DFT results

r²SCAN run on tetragonal VCrRhPt in I-4m2 finished: partial DOS of V 3d states at EF per eV and V atom = 0.91, partial DOS of Cr 3d states at EF per eV and Cr atom = 0.98, partial DOS of Rh 4d states at EF per eV and Rh atom = 0.47, partial DOS of Pt 5d states at EF per eV and Pt atom = 0.26
r²SCAN run on tetragonal Mg3Ir4Al in P4/mmm finished: partial DOS of Ir 5d states at EF per eV and Ir atom = 0.63, partial DOS of Al 3p states at EF per eV and Al atom = 0.19
r²SCAN run on rhombohedral CrMnNi4Sn2 in R-3m finished: partial DOS of Cr 3d states at EF per eV and Cr atom = 0.68, partial DOS of Mn 3d states at EF per eV and Mn atom = 0.28, partial DOS of Ni 3d states at EF per eV and Ni atom = 0.59, partial DOS of Sn 5s states at EF per eV and Sn atom = 0.044, partial DOS of Sn 5p states at EF per eV and Sn atom = 0.33
r²SCAN run on triclinic V4W2Al3 in P-1 finished: partial DOS of V 3d states at EF per eV and V atom = 0.84, partial DOS of W 5d states at EF per eV and W atom = 0.38, partial DOS of Al 3p states at EF per eV and Al atom = 0.095
r²SCAN run on orthorhombic HfMoMn in Imma finished: partial DOS of Hf 5d states at EF per eV and Hf atom = 0.53, partial DOS of Mo 4d states at EF per eV and Mo atom = 0.50, partial DOS of Mn 3d states at EF per eV and Mn atom = 0.53
r²SCAN run on Mg2Cu3Zn in R-3m finished: partial DOS of Cu 3d states at EF per eV and Cu atom = 0.086, partial DOS of Zn 3d states at EF per eV and Zn atom = 0.008
r²SCAN run on rhombohedral Sr2PdAl3 in R-3m finished: partial DOS of Sr 4d states at EF per eV and Sr atom = 0.54, partial DOS of Pd 4d states at EF per eV and Pd atom = 0.21, partial DOS of Al 3p states at EF per eV and Al atom = 0.48
r²SCAN run on rhombohedral Ba3Pd7Ag2 in R-3m finished: partial DOS of Ba 5d states at EF per eV and Ba atom = 0.16, partial DOS of Pd 4d states at EF per eV and Pd atom = 0.12, partial DOS of Ag 4d states at EF per eV and Ag atom = 0.018
r²SCAN run on monoclinic Cu10Zn in C2/m finished: partial DOS of Cu 3d states at EF per eV and Cu atom = 0.096, partial DOS of Zn 3d states at EF per eV and Zn atom = 0.009
r²SCAN run on tetragonal La2Pt3Zn4In in P-4m2 finished: partial DOS of La 5d states at EF per eV and La atom = 0.92, partial DOS of La 4f states at EF per eV and La atom = 0.12, partial DOS of Pt 5d states at EF per eV and Pt atom = 0.23, partial DOS of Zn 3d states at EF per eV and Zn atom = 0.010, partial DOS of In 5s states at EF per eV and In atom = 0.10, partial DOS of In 5p states at EF per eV and In atom = 0.67
r²SCAN run on tetragonal BaCoAm2S5 in I4/mcm finished: partial DOS of Ba 5d states at EF per eV and Ba atom = 0.062, partial DOS of Co 3d states at EF per eV and Co atom = 0.36, partial DOS of Am 6d states at EF per eV and Am atom = 0.093, partial DOS of Am 5f states at EF per eV and Am atom = 2.40, partial DOS of S 3p states at EF per eV and S atom = 0.26
r²SCAN run on HfTi5C3 in C2/m finished: partial DOS of Hf 5d states at EF per eV and Hf atom = 0.56, partial DOS of Ti 3d states at EF per eV and Ti atom = 0.86, partial DOS of C 2p states at EF per eV and C atom = 0.057